Calculated properties

MgO:Be (rock salt, 4 Be_Mg in 16 f.u.), one quasi-random cell, (001) film clamped to the lattice of NbN, space group P1, pseudocubic axes a ≤ b, single domain at 0 K and fixed strain by PBEsol (remark: not checked against measurements; the rock-salt cell is far from its ideal form; the film keeps a shear from its dopants' order; r2SCAN+rVV10 missed a lab check of how strain shifts anatase's soft mode; r2SCAN+rVV10 misses the rise in permittivity seen in real (Be,Mg)O films) → out-of-plane polarization change ΔP⊥ under a field of 1 MV/cm applied in the softer sense 0.66 μC cm⁻², volumetric energy storage density (ESD) at 1 MV/cm across the film thickness in the softer bias polarity 0.33 J/cm³